Simulation summary

## amorphous InGaZnO4 of low density (5.53 g/cm³), O atom (bonded to 1 In and 2 Ga at 1.80 to 2.08 Å), defect-free, quenched sample 7
LAK on r2SCAN geometries results
remark: such values missed their lab check; a learned potential made the glass
¹⁷O QCC (C_Q): 4.98 MHz